DFT results

Compound & Space group & Theory & Result \\
\hline
AgPd2Te4 & Fd-3m & r²SCAN+rVV10 & unscreened Drude plasma frequency ħω_p 2.87 eV; lowest plasmon excitation energy 8.07 eV; plasmonic quality factor −ε1/ε2 at 633 nm 0.11; αs (opaque sample) 43 %; visible transmittance T_vis at a film thickness of 10 nm 30 %; average imaginary part of the interband relative permittivity (800–2500 nm) 32 \\
Y2NiRh3 & R-3m & r²SCAN & unscreened Drude plasma frequency ħω_p 3.50 eV; lowest plasmon excitation energy 9.63 eV; plasmonic quality factor −ε1/ε2 at 633 nm 0.24; αs (opaque sample) 36 %; visible transmittance T_vis at a film thickness of 10 nm 20 %; hyperbolic window width 0.00 eV \\